When an O vacancy holding one H in amorphous In-Ga-Sn oxide (In:Ga:Sn = 1:1:1) (mean over sites) is calculated with HISS (remark: a learned potential made the glass; not checked against measurements; leaves out levels buried in the valence band, so may be too shallow; some of its traps are shallow in r2SCAN, and may ionise in a larger cell), the occupied KS defect level relative to the CBM, charge state -1 is -1.29 eV.